First-principles data

solution-phase equilibrium C4H5NO4²⁻ + [Ni(H2O)6]²⁺ ⇌ [Ni(C4H5NO4)(H2O)3]⁰ + 3 H2O (solvent: water), ligand, in any protonation state: L-aspartate by r²SCAN-D4/SMD//B3LYP-D4 with no outer waters (remark: the same calculation in ωB97M-V/SMD missed its lab check; the method's mean absolute error on like measurements is 8.8 log units) -> log10 of the binding constant at 25 °C 23.4
wurtzite GaN [P63mc, hexagonal], (v_N–H_i) defect complex, net spin moment: 0 μB for charge +2, 1 μB for charge +1 by r2SCAN (remark: one charge is never the lowest (negative U); from an extrapolated curve; such values missed their lab check) -> relaxation energy (charge +1, from the geometry of charge +2) 1.09 eV
an isolated pair of neutral Si and Os atoms, lowest electronic state found, spin-unrestricted by scalar-relativistic PBE0 (remark: unlike r2SCAN's) -> net number of unpaired spins (0.6 Å apart) 0.00
free-standing (100) slab of monoclinic (P21/c) HfO2 with 6 cation layers, bare slab subjected to a biaxial strain of +3% by r²SCAN+rVV10 (remark: the same calculation in HSE06 missed its lab check; the k-mesh can miss a band edge) -> ionisation energy (from the bulk band edge, mean of both faces) 7.93 eV
wurtzite AlN [P63mc], Al on N's site, in its lowest form at each charge by HSE06 (remark: not checked against measurements) -> relaxation volume (charge +1, Fermi level at the valence band top) 18.0 Å³, relaxation volume (charge +1, Fermi level at the conduction band bottom) 25.0 Å³, slope of the formation energy with tensile biaxial strain in the (001) plane (charge +1, Fermi level at the valence band top) -259 meV/%, slope of the formation energy with tensile strain under uniaxial stress along [100] (charge +1, Fermi level at the valence band top) -92 meV/%
(benzene)(1,3-cyclohexadiene)ruthenium adsorbed on amorphous SiO2 with 2.1 OSiMe3 and 2.1 OH per nm², molecular adsorption, coverage 0.69 nm⁻² by r²SCAN+rVV10 (remark: not checked against measurements; one small patch, and a learned potential made the glass; the surface is metastable, as it has a lower form) -> adsorption energy (negative if bound) -0.78 eV
SiI2OH_ads → SiIOH_ads + I_ads on silicon-terminated tetragonal WSi2(112) by harmonic transition-state theory on r²SCAN+rVV10//rev-vdW-DF2 (remark: the same calculation in rev-vdW-DF2 missed its lab check on barriers; the saddle has no imaginary mode on a rigid slab) -> log10 of the forward rate constant in s⁻¹ (200 °C) 12.0, log10 of the forward rate constant in s⁻¹ (300 °C) 12.0, log10 of the forward rate constant in s⁻¹ (400 °C) 12.1, log10 of the backward rate constant in s⁻¹ (300 °C, per site at unit coverages) 8.8
diamond (Fd-3m) with N on 0.781% of the C sites (1.4×10²¹ cm⁻³), periodic array of neutral dopants, at the undoped r2SCAN lattice, site symmetry 3m, no spin-orbit coupling by LAK on r²SCAN geometries (remark: not checked against measurements) -> calculated mean energy of the majority-spin N p level in the gap (above the valence band edge) 2.40 eV, calculated bottom of the majority-spin N p level in the gap (above the valence band edge) 2.16 eV, calculated top of the majority-spin N p level in the gap (above the valence band edge) 2.55 eV, filling of the majority-spin N p level in the gap 100 %, share on N of the majority-spin N p level in the gap 27 %
B3 AlP, Ge_P, each chemical potential set to the energy per atom of the pure element by HSE06 (remark: not checked against measurements) -> formation energy with Fermi level in mid gap 2.57 eV, most stable charge with Fermi level in mid gap -1 e, formation energy with Fermi level at valence band top (charge +1) 2.51 eV, formation energy with Fermi level at valence band top (charge 0) 2.84 eV, formation energy with Fermi level at valence band top (charge -1) 3.71 eV
the gas-phase dissociative ionization e⁻ + NbH3 → NbH2 + H⁺ + 2 e⁻ by r²SCAN-D4//ωB97X-D3(BJ) (remark: not checked against measurements; a structure keeps a stray imaginary mode) -> thermochemical threshold energy at 0 K 16.28 eV
amorphous WO3 with an OH density of 4.1 nm⁻², as a model of native W oxide, reaction O-H* + MoO2Cl2 → O-MoOCl2(OH)*, slab cell with a surface area of 1.46 nm² by ωB97M-V//r²SCAN+rVV10 (remark: r2SCAN+rVV10 missed its lab check on barriers; one patch of a glass that a learned potential made) -> activation barrier (from the adsorbed state) 0.58 eV, transition-state energy (relative to the separated reactants) -0.25 eV
free-standing (110) film of 7 cation layers cut from zinc blende (F-43m) ZnO, Miller indices referred to a 4.5 × 4.5 × 4.5 Å cell, clean surface by HSE06 on r²SCAN+rVV10 geometries (remark: this method missed its lab check; the k-mesh can miss a band edge) -> ionisation energy (from the bulk band edge, mean of both faces) 7.03 eV
gaseous FeBr2(CO)2, name: dibromodicarbonyliron by ωB97M-V//ωB97X-D3(BJ) -> Fe 3d share of the extra electron's orbital in the relaxed anion 62 %, C 2p share of the extra electron's orbital in the relaxed anion 15 %, Br 4p share of the extra electron's orbital in the relaxed anion 12 %, O 2p share of the extra electron's orbital in the relaxed anion 9 %, root-mean-square radius of the extra electron's orbital in the relaxed anion 1.6 Å
SiO2 on the Si3N4 substrate, N atom (bonded to 3 Si at 1.69 to 1.75 Å; 2.7 Å from the defect's centre; 6.5 Å into the amorphous Si3N4 from the interface) at an N vacancy (charge -2; spin moment 1 μB; 4.6 Å into the amorphous Si3N4 from the interface) in a stack by HSE06 (remark: one small model of the interface; atoms move off their sites) -> intrinsic-atomic-orbital (IAO) charge of N (ground state) -1.19 e
reaction Ru(C2H5)(Cp)* → Ru(C2H5)* + (Cp)* on Ru(0001) by harmonic transition-state theory on rev-vdW-DF2 (remark: this method missed its lab check on barriers) -> log10 of the forward rate constant in s⁻¹ (200 °C) 9.6, log10 of the forward rate constant in s⁻¹ (300 °C) 10.3, log10 of the forward rate constant in s⁻¹ (400 °C) 10.8, log10 of the backward rate constant in s⁻¹ (300 °C, per site at unit coverages) 3.8
c-Si, (v_Si–Li_i) defect complex, net spin moment: 2 μB for charge +1, 3 μB for charge 0 by DD-r²SCAN (remark: the spin is unsure; such barriers missed their lab check, and real ones can be far lower) -> Marcus capture barrier (electron capture at charge +1) 1.24 eV, Marcus capture barrier (hole capture at charge 0) 0.00 eV
gaseous Rh(allyl)(CO), name: (allyl)(carbonyl)rhodium by ωB97M-V//ωB97X-D3(BJ) -> C 2p share of the extra electron's orbital in the relaxed anion 37 %, Rh 5s share of the extra electron's orbital in the relaxed anion 26 %, Rh 4d share of the extra electron's orbital in the relaxed anion 25 %, O 2p share of the extra electron's orbital in the relaxed anion 4 %, share of the extra electron's orbital in the relaxed anion that lies outside the free atoms' occupied shells 6 %, root-mean-square radius of the extra electron's orbital in the relaxed anion 2.1 Å
the reaction CH3NH2* → CH3* + NH2* on Al/Ir-terminated IrAl(110) by rev-vdW-DF2 -> C-N distance in the transition state (breaking bond) 2.31 Å, magnitude of the transition state's imaginary frequency (rigid slab) 500 cm-1, net Bader charge on the adsorbate in the transition state -0.39 e, zero-point correction to the forward barrier -0.22 eV
4H-SiC, Ru_C, lattice site of multiplicity 2 and Wyckoff letter a, bonded to 4 Si, bond lengths averaging 1.89 Å by DD-RSH-CAM (remark: less sure for a partly filled d or f shell) -> transition level above valence band (+2/+1) 0.74 eV, transition level below conduction band (+2/+1) 2.59 eV, transition level above valence band (+1/0) 1.08 eV, transition level below conduction band (+1/0) 2.26 eV
SiCl(CH3)3 + HCl → SiCl2(CH3)2 + CH4 (gas-phase protonolysis) by ωB97X-D3(BJ) -> reaction entropy at 298 K and 1 bar -3.2 J/(mol K), zero-point contribution to the reaction enthalpy 7.8 kJ/mol
As2Se3 [C2/m, monoclinic], F_i, each chemical potential set to the energy per atom of the pure element by rev-vdW-DF2 with HSE06 band edges (remark: a lower state may be missing; not checked against measurements) -> formation energy with Fermi level in mid gap -1.79 eV, most stable charge with Fermi level in mid gap -1 e
the gas-phase dissociative ionization e⁻ + GaH2I → GaH2 + I⁺ + 2 e⁻ by B2GP-PLYP-D3(BJ)//ωB97X-D3(BJ) (remark: not checked against measurements) -> thermochemical threshold energy at 0 K 13.59 eV
an isolated pair of neutral Tc and In atoms, lowest electronic state found by scalar-relativistic r²SCAN -> highest occupied orbital energy (2.4 Å apart) -4.04 eV
Hf–H bond cleavage HfH* → Hf* + H* on the Hf/N-terminated (100) face of HfN by RPBE//rev-vdW-DF2 (remark: the program warned about an electronic state) -> activation barrier from the adsorbed reactant 0.94 eV